Simulation summary

Ca2Zn3Ga (Cm) / RPBE (remark: relaxed again to a volume 8% larger than its try's) / RPBE adsorption energy of C: 2.93 eV
Ba5Al5Sn (P-6m2, #187), (0001) surface / RPBE / RPBE adsorption energy of C: 2.98 eV
ScRhGe (Pnma, #62), (101) surface / RPBE / RPBE adsorption energy of C: 2.40 eV
HfMn2Ga5 (I4/mmm, #139), (114) surface / RPBE / RPBE adsorption energy of C: 2.64 eV
Mn3Al2Ge (Cmmm, #65), (131) surface / RPBE / RPBE adsorption energy of C: 2.34 eV
B2 FeRh (Pm-3m), (110) surface / RPBE / RPBE adsorption energy of C: 1.84 eV
HoThCo4 (Pmmm, #47), (111) surface / RPBE / RPBE adsorption energy of C: 1.847 eV / ΔE_CH3* (RPBE): 0.35 eV / RPBE ΔΔE_ads (C − CH3): 1.50 eV
Fe2Co3Ge (P-3m1, #164), (10-12) surface, slab: large / RPBE / RPBE adsorption energy of C: 1.59 eV / RPBE adsorption energy of O: -0.41 eV / RPBE adsorption energy difference E_ads(C) − E_ads(O): 2.00 eV
Ca9Ge5 (P6_3/m, #176), (0001) surface / RPBE / RPBE adsorption energy of C: 3.00 eV
KPt4Ga4 (I422, #97), (100) surface / RPBE / RPBE adsorption energy of C: 3.512 eV / ΔE_CH3* (RPBE): 1.00 eV / RPBE ΔΔE_ads (C − CH3): 2.52 eV
Ag2BeSiS4 (Pc, #7), (010) surface / RPBE / RPBE adsorption energy of C: 4.04 eV
CuGeAsS (Pca2_1, #29), (010) surface / RPBE / RPBE adsorption energy of C: 3.77 eV
AcMg3Zn2 (P6/mmm, #191) / RPBE / RPBE adsorption energy of C: 2.14 eV
HfVAs (I4/mmm, #139), (001) surface / RPBE / RPBE adsorption energy of C: 3.32 eV
SrGa2As2 (P2/m, #10), (210) surface / RPBE / RPBE adsorption energy of C: 4.38 eV
WSi (P4/nmm), (001) surface, slab: large / RPBE / RPBE adsorption energy of C: 1.69 eV / RPBE adsorption energy of O: -0.11 eV / RPBE adsorption energy difference E_ads(C) − E_ads(O): 1.806 eV
MnPd7 (Fm-3m), (111) surface / RPBE / RPBE adsorption energy of C: 2.36 eV
PdPb2 (I4/mcm, #140), (110) surface / RPBE / RPBE adsorption energy of C: 3.992 eV / ΔE_CH3* (RPBE): 1.39 eV / RPBE ΔΔE_ads (C − CH3): 2.60 eV
hexagonal Ni2P, (11-21) surface / RPBE / RPBE adsorption energy of C: 2.872 eV / ΔE_CH3* (RPBE): 0.51 eV / RPBE ΔΔE_ads (C − CH3): 2.37 eV
full-Heusler Fe2NbGa (Fm-3m), (110) surface / RPBE / RPBE adsorption energy of C: 0.77 eV
Cr3MnGa2 (P4mm, #99), (110) surface / RPBE / RPBE adsorption energy of C: 2.00 eV
Co4Ga3Ge (Im-3m, #229), (110) surface, slab: large / RPBE / RPBE adsorption energy of C: 2.424 eV / ΔE_CH3* (RPBE): 1.10 eV / RPBE ΔΔE_ads (C − CH3): 1.33 eV
W2B (I4/mcm), (211) surface, slab: large / RPBE / RPBE adsorption energy of C: 1.05 eV / RPBE adsorption energy of O: -1.44 eV / RPBE adsorption energy difference E_ads(C) − E_ads(O): 2.49 eV
Zr3Ni3Sb4 (I-43d, #220), (110) surface / RPBE (remark: relaxed again to a volume 11% larger than its try's) / RPBE adsorption energy of C: 2.18 eV
YZrFe4 (F-43m, #216), (111) surface, slab: large / RPBE / RPBE adsorption energy of C: 1.28 eV / RPBE adsorption energy of O: -2.34 eV / RPBE adsorption energy difference E_ads(C) − E_ads(O): 3.619 eV
LiPrP (P4/nmm, #129), (001) surface / RPBE / RPBE adsorption energy of C: 2.57 eV
LaScCu4 (P6/mmm, #191) / RPBE / RPBE adsorption energy of C: 1.95 eV
PdGa (P2_13, #198), (100) surface / RPBE / RPBE adsorption energy of C: 4.107 eV / ΔE_CH3* (RPBE): 1.06 eV / RPBE ΔΔE_ads (C − CH3): 3.05 eV
chalcopyrite MgSiAs2 (I-42d, #122) / RPBE / RPBE adsorption energy of C: 3.04 eV
ordered Hf0.8Zr0.2C (I4/m, #87) / RPBE / RPBE adsorption energy of C: 2.33 eV
LaRu2B2 (Fddd, #70), (111) surface / RPBE / RPBE adsorption energy of C: 2.10 eV
Fe2Co3Al (Cmmm, #65), (010) surface, slab: large / RPBE / RPBE adsorption energy of C: 1.585 eV / ΔE_CH3* (RPBE): 0.68 eV / RPBE ΔΔE_ads (C − CH3): 0.91 eV